First-principles data

[transition-state theory with Eckart tunneling on r²SCAN-D4//ωB97X-D3(BJ)] gas-phase oxidative addition CuCp + SiH4 → CuH(SiH3)Cp (remark: the same calculation in ωB97M-V missed its lab check on rates; part of the path wasn't followed, so the barrier may be higher; needs a change of spin, so may be far slower; may be far slower at low pressure; a path in another spin may be far faster): log10 of the rate constant in cm³ molecule⁻¹ s⁻¹ (100 °C, triplet path, high-pressure limit) = -27.2, log10 of the rate constant in cm³ molecule⁻¹ s⁻¹ (200 °C, triplet path, high-pressure limit) = -23.8, log10 of the rate constant in cm³ molecule⁻¹ s⁻¹ (300 °C, triplet path, high-pressure limit) = -21.6, log10 of the rate constant in cm³ molecule⁻¹ s⁻¹ (400 °C, triplet path, high-pressure limit) = -19.9
[rev-vdW-DF2] Rh(C₂H₄)₂(acac) adsorbate on Rh(100), acac: acetylacetonate: zero-point energy change on adsorption = -0.11 eV, net Bader charge on the adsorbate = -0.43 e, work function change on adsorption (one adsorbate per 1.82 nm²) = -0.91 eV, highest harmonic wavenumber of the adsorbate = 3118 cm-1
[DD-PBE0 on HSE06 geometries] 4H-SiC [P63mc], Si on C's site next to Si on C's site, 4H polytype, charge +1, spin 1/2, on the hexagonal site of C and the hexagonal site of C, about Cs symmetry, nucleus: Si with 3 C at 1.86 to 1.87 Å and 1 Si at 2.22 Å, 2.22 Å from the atom with the most spin, mean of 2 alike (remark: the isotropic part lacks core polarization): isotropic ²⁹Si hyperfine coupling a = -46.3 MHz, axial ²⁹Si hyperfine coupling b (A∥ = a + 2b) = -15.5 MHz
[GGA-PBEsol] diffusion of Ge along the (112̄2)[11̄00] symmetric tilt GB in hcp Ru (remark: the same calculation in r2SCAN missed its lab check): segregation energy from its most stable site in bulk Ru (negative if bound) = -0.38 eV
[LAK with a full core hole on r²SCAN geometries] a-InGaZnO₄ obtained at a quenching rate of 270 K ps⁻¹, O atom (neighbours Zn at 1.93 Å (which has 4 O), Zn at 1.99 Å (5 O), Zn at 2.03 Å (6 O), In at 2.09 Å (5 O)), defect-free, melt-quenched sample 7, broadened by 1 eV, energy scale aligned to the experimental peak of ZnO (remark: not checked against measurements; a learned potential made the glass): peak cross-section of the O K-edge absorption (1st of 3 peaks) = 1.06 Mb, peak cross-section of the O K-edge absorption (2nd of 3 peaks) = 0.77 Mb, peak cross-section of the O K-edge absorption (3rd of 3 peaks) = 0.70 Mb
[DD-RSH-CAM] GaAlSb₂ [P4̄m2], ruthenium at the aluminum position (Ru_Al), ordered alloy (remark: spin-orbit coupling matters here, and is left out; less sure for a partly filled d or f shell; a charge may not be stable): transition level above valence band (-1/-2) = 0.96 eV, transition level below conduction band (-1/-2) = 0.20 eV
[r²SCAN+rVV10] bare alpha-Al₂O₃ (0001), S atom (bonded to O and Al of the surface) of adsorbed atomic S, θ = 0.73 nm⁻²: bond length S-O (to the surface) = 1.81 Å, bond length S-Al (to the surface) = 2.20 Å, height above the adsorbate-free surface's top heavy atom = 1.7 Å
[r²SCAN] Mg atom occupying an W site in amorphous Ta₄₀W₃₅Si₂₅, averaged over sites (remark: not checked against measurements; a learned potential made the glass; only 2 sites gave a value): substitution energy (against bulk Mg and bulk W) = 0.78 eV